{"compound": "cubic BaFeO3", "space_group": "Pm-3m", "system": "[111] axis strained by +2.4%, remaining dimensions unchanged", "method": "SCAN", "density of states within about 0.2 eV of the Fermi level [states/eV per atom]": 0.140, "spin polarisation near the Fermi level [%]": 66.46, "largest spin moment on one atom [μB]": 3.474}
{"compound": "CoHfMnPt", "space_group": "Pmmm", "system": "-1% (001) biaxial strain", "method": "r2SCAN", "calculated band gap [eV]": 0.0}